DFT results

An O atom (bonded to 2 Ga and 1 Zn; 2.93 Å from the defect) at interstitial H (charge -1; as H on metal; nearest metals Ga at 1.6 Å, Zn at 2.0 Å, Ga at 2.8 Å, In at 3.0 Å and Ga at 3.3 Å) in InGaZnO4 in the amorphous phase was studied in HSE06 on r²SCAN geometries (remark: such values missed their lab check; a learned potential made the glass; usually not the lowest form at this charge; includes a lasting rearrangement of the glass; the sign means little, as η is near 1), where its nuclear quadrupole coupling constant C_Q of ¹⁷O equals -4.23 MHz.